When RbTlCuCl4 [P21/m] is calculated with DFT-HSE06, the computed VBM–CBM gap is 2.14 eV.

When LuPtGe [Pnma, No. 62] is calculated with DFT-r2SCAN, the computed VBM–CBM gap is 0.00 eV.

When Li3Mg2USe6 [C2/m] is calculated with DFT-HSE06, the computed VBM–CBM gap is 2.11 eV.

When Co<sub>2</sub>AuSe<sub>4</sub> [Fd-3m, No. 227] is calculated with DFT-HSE06, the computed VBM–CBM gap is 0.00 eV.